r2SCAN on HSE06 geometries run on sinoite (Si2N2O), Ni_Si center, charge -2, spin 1, about C1 symmetry, nucleus: N with 2 Si at 1.64 to 1.65 Å and 1 Ni at 1.93 Å, 1.93 Å from the atom with the most spin finished: Voronoi spin population of the atom = 0.052 electrons
r²SCAN run on OsAl [Pm-3m], Ga migration by the vacancy mechanism, on Os's site, paired with a vacancy of Os (remark: not checked against measurements) finished: solute–vacancy binding energy (positive = attractive) = 0.30 eV
HSE06 run on near-interface N vacancy in Si4O5N2/Si(001), 3.0 Å into the amorphous Si4O5N2 from interface 2, at a site bonded to 3 Si (remark: one site in one model; the defect moves or rebonds away from this site; its rebonding leaves an atom further out short of a bond; this method missed its lab check; includes rebonding) finished: ΔQ (+1/0) = 10.8 amu^½ Å
RPBE//rev-vdW-DF2 run on CH3CH2I* on hfac-precovered Ru(0001) (1.3 hfac/nm²), 1.59 nm² cell, hfac: hexafluoroacetylacetonate (remark: the same calculation in rev-vdW-DF2 missed its lab check on clean surfaces) finished: surface binding energy of the adsorbate, Eb (negative if bound) = -0.59 eV
PBEsol on r2SCAN+rVV10 geometries run on a shorted capacitor of wurtzite Al0.67Sc0.33N (0001) on Pt(111) and under Au(111), 8 cation planes thick, ordered alloy with zigzag chains of the rarer cation, fcc Pt and fcc Au strained to fit the film, abrupt single-domain model, at the bottom electrode (remark: the same calculation in r2SCAN+rVV10 missed its lab check; includes any change in the interface's bonding) finished: ΔφBn on switching P from pointing toward the electrode to pointing away from it = -0.33 eV
r2SCAN+rVV10 run on amorphous SiOCN containing 11 atomic percent hydrogen (modeled as Si40O40N18C10H14), reaction Si-O + HBr → Si-Br + H-O of one molecule with one Si-O bond, at one 1.67 Å bond picked for a low product, with the attacked Si bonded to 3 O and 1 C, and the leaving O to 2 Si at an angle of 153° to the bond (remark: barely checked against measurements; the glass is a bond-switching model; probably about 0.2 eV too low, to judge by coupled cluster on molecules) finished: TS energy (relative to the isolated molecule and bare glass) = 1.01 eV, Ea (from the molecule's lowest state next to the bond) = 1.59 eV
transition-state theory on PBEsol run on single iridium adatom at an A-type step, with its square microfacet, on Hf(0001) (remark: the same calculation in r2SCAN+rVV10 missed its lab check on barriers; the prefactor is assumed, and may be tenfold off) finished: step-down hop rate per path at 25 °C = 0.0067 s⁻¹, step-down hop rate per path at 100 °C = 5.8 s⁻¹, step-down hop rate per path at 250 °C = 13000 s⁻¹, step-down hop rate per path at 400 °C = 930000 s⁻¹
r2SCAN (VASP) run on GaAs (gallium arsenide) [#216], substitutional Mn on the Ga sublattice at an anti-phase boundary on (110), after sliding sideways from the ideal structure, charge -1 finished: Bader charge of Mn at the site nearest the fault plane = 0.8 e, d_min(Mn–As) at the site closest to the fault plane = 2.467 Å, off-site shift Δr(Mn) at the site closest to the fault = 0.17 Å, Bader charge of Mn far from the fault = 0.9 e, smallest manganese–arsenic separation well away from the fault = 2.483 Å, off-center displacement of Mn far from the fault = 0.01 Å